Computed values

Compound, Space group, Theory, Remark, Magnetic moment [μB/atom]
ordered In0.5Ga0.5Sb2, "C2/m, No. 12", r²SCAN+rVV10, -, 0.00
Mn2WN3, Cm, r2SCAN meta-GGA, -, 0.00
VMo2N4, Pm, r2SCAN meta-GGA, -, 0.00
Pt2GaB2, "Cmmm, No. 65", r2SCAN meta-GGA, -, 0.00
MgZnBeO3, "Cmc21, No. 36", r2SCAN meta-GGA, -, 0.00
NiZrSe5, "C2/m, No. 12", r²SCAN+rVV10, the magnetic order is undecided, 0.02
NaIn4As3, "R-3m, No. 166", r²SCAN+rVV10, -, 0.00
MnOs, "Pm-3m, No. 221", r2SCAN meta-GGA, the magnetic order is undecided, 1.51
VO, "Cmcm, No. 63", r²SCAN+U, -, 0.00
ZnBeTe2, "Cmmm, No. 65", r²SCAN+rVV10, -, 0.00
MnNi2Ga3, "P-3m1, No. 164", r2SCAN meta-GGA, -, 0.00
CdMn2WO6, "R3, No. 146", r²SCAN+U+rVV10, -, 0.00
SrAg2Al, "Pnma, No. 62", r2SCAN meta-GGA, -, 0.00
SiP2N4S, "P3, No. 143", r²SCAN+rVV10, -, 0.00
CsTaS4, P-1, HSE06 hybrid DFT, -, 0.00
Ba3Ni2O5, P4/mmm, r²SCAN+U, -, 0.00
Cs10Bi8Cu4S19, "R3m, No. 160", r²SCANh, -, 0.00
YCo3Si, P4/nmm, r2SCAN meta-GGA, the magnetic order is undecided, 0.89
Y7O7Te2Cl2F, "R3m, No. 160", r²SCAN+rVV10, -, 0.00
ZnV2OTe2, "I-4m2, No. 119", r²SCAN+rVV10, -, 0.00
NiO, Fm-3m, r²SCAN+U, -, 0.00
MoB2O6, "P1, No. 1", r2SCAN meta-GGA, -, 0.00
BiSe2, "C2/m, No. 12", r²SCAN+D4, -, 0.00
Cu5GaO4, C2, r2SCAN meta-GGA, -, 0.00
Ba4ZnScOsMoO12, "P4/mmm, No. 123", r²SCAN+U+rVV10, -, 0.00
Bi2O3, R-3m, r2SCAN meta-GGA, -, 0.00
SrGePN3, "P21/c, No. 14", r2SCAN meta-GGA, -, 0.00
Al2O3, "P21/c, No. 14", r2SCAN meta-GGA, -, 0.00
ordered Sn0.25Ge0.25Si0.5, "P2/m, No. 10", r2SCAN meta-GGA, -, 0.00
ilmenite TiSnO3, -, r²SCAN+rVV10, -, 0.00
Y4B, Pmma, r2SCAN meta-GGA, the magnetic order is undecided, 0.48
Y2Mg3As2P2, "Pm, No. 6", r²SCAN+rVV10, -, 0.00